Simulation summary

r²SCAN gives Al3 As1 P1 Sb1 [P3m1] a mean electron effective mass of 0.34 m_e.
GGA-PBEsol gives Al1 Bi2 O6 Sc1 [R3] a mean electron effective mass of 1.12 m_e.
LDA predicts that ZnSnN2 [R-3m] has a mean electron effective mass of 0.31 m_e.
GGA-PBEsol predicts that Pb2TiSnO6 [I4mm] (-0.8% biaxial strain in the (001) plane) has a mean electron effective mass of 0.32 m_e.
LDA gives ordered In₀.₅Al₀.₅P₀.₅As₀.₅ [R3m] (-0.5% biaxial strain in the (0001) plane) a mean electron effective mass of 0.08 m_e.
GGA-PBE gives ordered Hf₀.₂₅Zr₀.₅Ti₀.₂₅O₂ [P2] a mean electron effective mass of 0.84 m_e.
PBEsol+U predicts that Ba1 O6 Pb1 Zr2 [P4mm] (remark: doubtful) has a mean electron effective mass of 0.53 m_e.
r2SCAN+rVV10 gives ordered HfS₁.₅Se₀.₅ [P3m1] a mean electron effective mass of 0.60 m_e.
LDA predicts that Mg2 S2 Se1 Zn1 [Cm] has a mean electron effective mass of 0.20 m_e.
GGA-PBE predicts that Ga1 K2 Na1 P2 [Ibam] (+3% uniaxial strain along [010], other dimensions held) has a mean electron effective mass of 0.17 m_e.
r²SCAN predicts that La1 Na1 O6 Zr2 [P4/mmm] has a mean electron effective mass of 0.63 m_e.
GGA-PBEsol predicts that ordered K₁.₅Na₀.₅TeO₃ [P3̄] (-3.6% biaxial strain in the (0001) plane) has a mean electron effective mass of 1.14 m_e.
r²SCAN predicts that 3R-CuRhO₂ has a mean electron effective mass of 0.55 m_e.
GGA-PBEsol predicts that Ge1 O8 Ti3 [Pm] (+2% uniaxial strain along [010], other dimensions held) (remark: doubtful) has a mean electron effective mass of 1.47 m_e.
GGA-PBE predicts that Na2 O3 Si1 [Cmc2₁] has a mean electron effective mass of 0.47 m_e.
GGA-PBEsol gives zircon (ZrSiO₄) (+1.5% biaxial strain in the (001) plane) (remark: doubtful) a mean electron effective mass of 3.07 m_e.
mBJ predicts that Li2HfWO6 [R3] (remark: doubtful) has a mean electron effective mass of 1.68 m_e.
GGA-PBE predicts that Ca1 O7 Sr2 Ti2 [I4mm] (+0.75% shear strain between [001] and [110]) (remark: doubtful: the cells may differ in a second way, such as a distortion that only some of them made, so their differences needn't come from the stated change) has a mean electron effective mass of 0.65 m_e.
GGA-PBEsol predicts that Cd1 Cs1 Se3 Y1 [Cmcm] (+2.4% shear strain between [010] and [001]) has a mean electron effective mass of 0.24 m_e.
r²SCAN gives ordered Si₀.₅Ge₂.₅N₄ [Pm] (-0.75% uniaxial strain along [001]) a mean electron effective mass of 0.29 m_e.
GGA-PBE predicts that Li2 O6 Te1 Zr1 [R3] has a mean electron effective mass of 0.78 m_e.
GGA-PBEsol gives Ag1 F5 Li4 [C2/m] (-0.75% biaxial strain in the (001) plane) a mean electron effective mass of 1.06 m_e.
rev-vdW-DF2 predicts that ScSbSeTe2 [Cm] has a mean electron effective mass of 0.55 m_e.
PW91 predicts that ordered Mg₀.₅Cd₀.₂₅Zn₀.₂₅S [P3m1] has a mean electron effective mass of 0.21 m_e.